When heavily iodine-doped ZnTe (F-43m, 1.1×10²¹ dopant atoms/cm³ on 6.25% of the tellurium sites) (ordered neutral dopants, undoped-host lattice (r2SCAN+rVV10), site sym. -43m) is calculated with r²SCAN (remark: not checked against measurements), the average distance from I to its nearest neighbors is 2.834 angstrom, the displacement of the I atom from its ideal lattice site is 0.00 angstrom and the mean NN distance dNN of the replaced atom (undoped host) is 2.633 angstrom.